We ran r2SCAN+rVV10 on a learned potential's paths on Sr diffusion via vacancies in Sr5P8 (C2/m, no. 12) (ion charge: 2, path: the easiest that leads in all three directions) and found that its migration barrier Em for 3D percolation is 2.03 eV. When B diffusion via vacancies in rhombohedral molybdenum diboride (path: the easiest that leads in all three directions) is calculated with r2SCAN on a learned potential's paths, the migration barrier Em for 3D percolation is 6.54 eV. When N hopping between interstitial positions in BiTh2N2 (I4/mmm, no. 139) (path: the easiest that leads in all three directions) is calculated with r2SCAN on a learned potential's paths, the migration barrier Em for 3D percolation is 2.29 eV. We ran r2SCAN on a learned potential's paths on Co hopping between interstitial positions in Co4Al3Ge (Pmmm, no. 47) (path: the easiest that leads in all three directions) and found that its migration barrier Em for 3D percolation is 0.89 eV. When O diffusion via vacancies in TiSn7O16 (Immm, no. 71) (ion charge: -2, path: the easiest that leads in all three directions) is calculated with r2SCAN on a learned potential's paths, the migration barrier Em for 3D percolation is 1.74 eV. We ran r2SCAN on a learned potential's paths on B migration by the vacancy mechanism in Ho3ReB7 (Cmcm) (path: the easiest that leads in all three directions) and found that its migration barrier Em for 3D percolation is 3.44 eV. We ran r2SCAN+U on a learned potential's paths on O diffusion via vacancies in monoclinic strontium iron tungstate (ion charge: -2, path: the easiest that leads in all three directions) and found that its migration barrier Em for 3D percolation is 1.15 eV. When Sc hopping between interstitial positions in Sc3Co2Si3 (Cmcm, no. 63) (path: the easiest that leads in all three directions) is calculated with r2SCAN on a learned potential's paths, the migration barrier Em for 3D percolation is 2.92 eV. When Co hopping between interstitial positions in orthorhombic MnCoSi (Pnma, no. 62) (path: the easiest that leads in all three directions) is calculated with r2SCAN on a learned potential's paths, the migration barrier Em for 3D percolation is 0.99 eV. We ran r2SCAN on a learned potential's paths on Si hopping between interstitial positions in Y2AlSi2 (Immm, no. 71) (path: the easiest that leads in all three directions) and found that its migration barrier Em for 3D percolation is 1.66 eV. When Te migration by the interstitial mechanism in Mg3CdTe4 (P-43m) (path: the easiest that leads in all three directions) is calculated with r2SCAN+rVV10 on a learned potential's paths, the migration barrier Em for 3D percolation is 0.34 eV. We ran r2SCAN on a learned potential's paths on Ba diffusion via vacancies in BaAg4In6 (P-6m2, no. 187) (path: the easiest that leads in all three directions) and found that its migration barrier Em for 3D percolation is 3.54 eV.